Calculated properties

GeLu2O5 (C2/c) was studied in HSE, where its calculated band gap Eg equals 5.58 eV. Within r2SCAN+rVV10, CuCdInSe3 (copper cadmium indium selenide) (I-42d) is found to have a ρ_calc of 5.72 g/cm³, an energy above the lowest-energy combination of other phases of 7 meV/atom and a cohesion energy of 3.30 eV/atom.